Simulation summary

Formula	Space group	System	Method	Remark	Result
cubic Li₃Ag	No. 225	+2.4% biaxial strain in the (001) plane, other dimensions held	DFT (PBEsol)	-	mean distance to the nearest neighbour 2.802 Å; shortest distance from Ag to its first shell of neighbours 2.802 Å; longest distance from Ag to its first shell of neighbours 2.802 Å
trigonal YGaAl₂N₄	No. 156	-	DFT (PBE)	-	lowest optical phonon at the zone centre (negative if imaginary) 68.41 cm⁻¹; mean electronic relative permittivity 5.955; long-wavelength refractive index (mean over directions) 2.440
monoclinic Ta₃Hf₂ZrSb₂	No. 6	-	SevenNet-0 (machine-learned potential)	without LO-TO splitting	highest zone-center phonon 212 cm-1
rhombohedral SnGe₂Si₂	No. 160	-	PET-OMAD-S (machine-learned potential)	-	elastic constant C44 27.85 GPa
trigonal CoAgCu	No. 156	-1.5% biaxial strain in the (0001) plane	DFT (PBEsol)	-	lattice constant a 2.599 Å; lattice constant c 13.05 Å; density 10.03 g/cm³; mean distance to the nearest neighbour 2.521 Å; shortest distance from Cu to its first shell of neighbours 2.481 Å; longest distance from Cu to its first shell of neighbours 2.725 Å
rhombohedral dibismuth triselenide	-	+1% biaxial strain in the (0001) plane	GFN1-xTB (tight binding)	-	energy relative to the unstrained cell 1.215 meV/atom; mean in-plane stress, positive in tension 0.743 GPa
rhombohedral CuTaO₃	No. 167	at 4 GPa	r2SCAN+rVV10+SOC	-	volume 10.7 Å³/atom
cubic Ba₂ZrSnO₆	No. 225	+3.6% shear strain between [001] and [110]	r2SCAN meta-GGA	doubtful	electron effective mass 0.46 m_e